At the DFT (r2SCAN) level, Cr<sub>4</sub>ZrSe<sub>8</sub> in No. 164 shows a near-Fermi-level density of states (DOS, window half-width ≈ 0.4 eV) of 0.304 states/eV per atom, a spin polarization near E<sub>F</sub> of 55.63 % and a maximum local spin moment of 3.037 μB. At the DFT (PBEsol) level, Nb<sub>3</sub>Mo<sub>2</sub>VC<sub>2</sub>N<sub>4</sub> in No. 8 shows a near-Fermi-level density of states (DOS, window half-width ≈ 0.4 eV) of 0.379 states/eV per atom. According to DFT (r2SCAN), Pt<sub>7</sub>Ni<sub>4</sub> in No. 2 (+2% (010) biaxial strain) has a near-Fermi-level density of states (DOS, window half-width ≈ 0.4 eV) of 1.027 states/eV per atom, a spin polarization near E<sub>F</sub> of -48.04 % and a maximum local spin moment of 1.015 μB. According to DFT (PBEsol), Hf<sub>2</sub>MnPt<sub>9</sub> in No. 123 (ferromagnetic) has a near-Fermi-level density of states (DOS, window half-width ≈ 0.4 eV) of 0.517 states/eV per atom, a spin polarization near E<sub>F</sub> of 22.86 % and a maximum local spin moment of 3.947 μB.